DFT results

[r²SCAN] F1 O2 Sb1 Sr1 in P21/m: nearest neighbours (Sb–O) = 1.92 Å, nearest neighbours (Sr–F) = 2.42 Å
[r²SCAN+rVV10] KYI4 in C2/m: energy above hull = 40 meV/atom, cohesive energy = 3.46 eV/atom, density = 4.04 g/cm³, formation energy with spin-orbit coupling = -1.597 eV/atom
[r²SCAN] Pr3RuO7 in Amm2: mean electron mass = 2.10 m_e
[r²SCAN] Ce1 Ge3 Ir1 in I4mm: states at the Fermi level per eV per atom of its element (Ce 5d) = 0.18, states at the Fermi level per eV per atom of its element (Ce 4f) = 0.41, states at the Fermi level per eV per atom of its element (Ir 5d) = 0.23, states at the Fermi level per eV per atom of its element (Ge 4s) = 0.029, states at the Fermi level per eV per atom of its element (Ge 4p) = 0.15
[r²SCAN] Hf1 Pd15 Y4 in P4/mmm: unscreened plasma energy of free electrons = 3.97 eV, least unscreened plasma energy over polarisations = 3.87 eV, lowest plasmon = 9.53 eV, sunlight absorbed by an opaque piece = 50 %, daylight through a 10 nm film = 16 %, width of hyperbolic range = 0.00 eV
[r²SCAN] Ir1 S1 Si1 in P21: volume = 15.8 Å³/atom
[r²SCAN+rVV10] ordered Mg0.5Hg0.5Se in P1: hole mass (at 11° from [11−1]) = 0.58 m_e, hole mass (at 22° from [1−1−1]) = 1.7 m_e, hole mass (at 26° from a) = 2.4 m_e
[r²SCAN] Cu4 Sn1 Zn1 in F-43m: plasma frequency = 5.75 eV, rms Fermi velocity = 9.15 ×10⁵ m/s, resistivity times mean free path = 14.5 ×10⁻¹⁶ Ω m²
[r²SCAN] Ir1 K2 O7 Sm2 in R-3c: mean Bader charge (K) = 0.84 e, mean Bader charge (Sm) = 2.18 e, mean Bader charge (Ir) = 2.22 e, mean Bader charge (O) = -1.18 e
[r²SCAN] Mn3 P4 V1 in Pm: states at the Fermi level = 0.42 per eV per atom
[r²SCAN+rVV10] C14H8N2O4 in Pc: energy above hull = 229 meV/atom, cohesive energy = 5.53 eV/atom, density = 1.60 g/cm³
[r²SCAN] Ga1 Ge3 La2 Zn4 in P-4m2: states at the Fermi level per eV per atom of its element (Ge 4p) = 0.11